Calculated properties

Compound, Symmetry, System, Functional, Calculated band gap [eV], measured
As2 Sb2 Se3 Te3, -, 2D sheet, DFT-PBE, 0.42, -
Ge1 Li1 O5 Ta1, C2/c, +2.4% axial strain in the [010] direction, GLLB-SC, 6.52, -
rock-salt NaF, Fm-3m, +2% uniaxial strain along [110], DFT-r2SCAN, 6.88, unstrained NaF (Fm-3m): band gap 11.5 eV (approximate)
Sc2GaAlO6, P-6m2, -, DFT-HSE06, 5.22, -